DFT results

Compound & Space group & Case & Method & Remark & Result & experiment \\
\hline
C8H12O4 & P-1 & at 2 gigapascals & r²SCAN+D3(BJ)-ATM & doubtful & harmonic mean of the directional hole effective masses 2.186 mₑ & - \\
SrPd3Li2 & P6/mmm & - & DFT (PBEsol) & without LO-TO splitting & highest-frequency Γ mode without LO–TO splitting 466 cm⁻¹ & - \\
TaRuCoAl & Pmmm & - & HSE06 hybrid DFT & doubtful: it includes the strain energy of another functional's geometry & heat of formation -0.63 eV atom⁻¹ & - \\
Nb2Ta4Mo3 & P-3m1 & - & MS-B86bl & doubtful: it includes the strain energy of another functional's geometry & heat of formation -0.09 eV atom⁻¹ & - \\
Mg2YPO6 & R3 & - & HSE06+BSE & - & E_b^exc of the direct-exciton ground state 1.210 eV; lowest bright exciton energy 6.122 eV; 589 nm refractive index with excitonic contributions included 1.856 & - \\
Pt4Cu5Al3 & P3m1 & - & r2SCAN meta-GGA & - & mean atomic volume 13.5 Å^3/atom & - \\
FeIrMnGa & F-43m & - & r2SCAN meta-GGA & - & magnetic moment 1.74 μ_B/atom & - \\
CsMg2Cd2As3 & Pmmm & - & DFT (PBEsol) & - & mean atomic volume 26.6 Å^3/atom & - \\
ordered RbSbTe0.5Se1.5 & P1 & - & r2SCAN meta-GGA & - & D_calc 4.143 g/cm³; average nearest-neighbor distance ⟨d_NN⟩ 2.820 Å; a 6.847 Å; unit-cell parameter b 7.180 Å; cell parameter along the c axis 7.374 Å; mean first-shell distance ⟨R⟩ for the Te site 2.812 Å & - \\
Hf4Fe4Cu2Rh2AlIn3 & Fmm2 & - & DFT (PBEsol) & not the ground state & density of states within about 0.4 eV of the Fermi energy 0.662 states/eV per atom; degree of spin polarisation around E_F -12.58 %; largest atomic spin magnetic moment 1.089 μB & - \\
ordered W0.75Mo0.25Mn2 & P3m1 & - & DFT (PBEsol) & - & heat of formation -0.14 eV atom⁻¹ & - \\
Nb2NiAl3 & P63/mmc & - & rev-vdW-DF2 & - & density of states within about 0.4 eV of the Fermi energy 0.499 states/eV per atom & - \\
NbMo6Cr & Cmmm & - & r2SCAN meta-GGA & - & density of states within about 0.2 eV of the Fermi energy 0.581 states/eV per atom; Voigt–Reuss–Hill shear modulus 115.5 GPa; VRH Young's modulus 301.2 GPa; ν_H 0.304; longitudinal wave velocity of the polycrystalline aggregate 6.502 km/s; transverse wave speed c_T in a polycrystalline solid 3.451 km/s & - \\
Fe5Co4Si3 & Imm2 & - & HISS & - & computed bandgap energy 0.00 eV & - \\
C6H6N2OSe2 & P21 & using the C6H6N2OS2 cell parameters & HSE06+D3(BJ) & - & computed bandgap energy 1.86 eV & - \\
TiCo4Cu & F-43m & - & EAM (force field) & - & mean atomic volume 12.6 Å^3/atom & - \\
Sr2AuBiO6 & C2/m & - & MACE-MPA-0 (machine-learned potential) & - & lowest zone-centre optic mode frequency (negative when imaginary) 64.51 cm⁻¹ & - \\
MoO3 & P6/mmm & - & HSE06 hybrid DFT & - & lowest zone-centre optic mode frequency (negative when imaginary) -565.0 cm⁻¹ & - \\
SrSnO3 & Imma & +1.2% axial strain in the [010] direction & mTASK & - & computed bandgap energy 3.28 eV & unstrained SrSnO3 (orthorhombic, Pnma): optical gap 3.88 eV (powder, UV-Vis reflectance) \\
MgGeO3 & P21/m & at 2 gigapascals & HSE06+BSE & - & E_b^exc of the direct-exciton ground state 0.678 eV; lowest bright exciton energy 4.711 eV; 589 nm refractive index with excitonic contributions included 1.809 & MgGeO3 (phase not stated) at ambient pressure: refractive index 1.755 (at 589 nm, middle principal value) \\
BaSiH6 & Fm-3m & - & DFT (PBEsol) & - & computed direct gap E_g,dir 3.117 eV & - \\
SrAg2SnS3Se & P1 & +0.75% axial strain in the [010] direction & HSE06 hybrid DFT & - & computed bandgap energy 1.12 eV & - \\
CIF3 & Cmc21 & -1.5% equibiaxial strain in (010) & PBEsol+D3 & - & strain-induced change in total energy 0.552 meV/atom; average in-plane stress (tensile positive) -0.360 GPa & - \\
ordered CoNiGe0.5Si0.5 & P4mm & using the Pt2Ni2GeSi cell parameters & r2SCAN meta-GGA & - & magnetic moment 0.32 μ_B/atom & - \\
BaAg2SnSSe3 & Cm & - & DFT (PBEsol) & - & heat of formation -0.71 eV atom⁻¹ & - \\
Sc2TiN3 & Cmmm & - & r²SCAN-L & - & density of states within about 0.4 eV of the Fermi energy 0.230 states/eV per atom & - \\
Fe2Co3Ga & P-3m1 & - & MACE-MPA-0 (machine-learned potential) & - & mean atomic volume 11.8 Å^3/atom & - \\
TiMoAs2 & Pmc21 & - & DFT (PBEsol) & - & a 3.342 Å; unit-cell parameter b 6.435 Å; cell parameter along the c axis 6.031 Å; D_calc 7.519 g/cm³; average nearest-neighbor distance ⟨d_NN⟩ 2.499 Å & - \\
BaSrCuP2 & Cmc21 & +2% equibiaxial strain in (001) & r2SCAN meta-GGA & - & a 4.223 Å; unit-cell parameter b 17.99 Å; cell parameter along the c axis 7.269 Å; D_calc 4.215 g/cm³; average nearest-neighbor distance ⟨d_NN⟩ 2.650 Å; minimum distance from Sr to its nearest neighbors 3.088 Å & - \\
ilmenite CdSnO3 & R-3 & +2.4% uniaxial strain along [1-100] & r²SCAN+D3(BJ)-ATM & - & strain-induced change in total energy 4.080 meV/atom; uniaxial stress (+ tensile, − compressive) 4.237 GPa & - \\
W2SnTe4Se2 & P3m1 & - & r²SCAN+rVV10 & - & mean atomic volume 26.5 Å^3/atom & - \\
YLuAl2O6 & P-3m1 & - & TASK & - & CBM effective mass 0.43 mₑ & - \\